Calculated properties

clean RuO2(110) surface, ordered monolayer of the thiol C18H38S (R-SH → RS* + H*, R = octadecyl, H* on a surface anion), coverage 3.4 molecules nm⁻², 2 per surface cell by rev-vdW-DF2 (remark: r2SCAN+rVV10's magnetism here may be an artefact; without spin, though the layer may be magnetic) → tail gauche bond count 0 per cell, number of adsorbate–surface bonds averaged over the molecules 1 per molecule, average adsorbate–substrate bond length d(S–Ru) 2.31 angstrom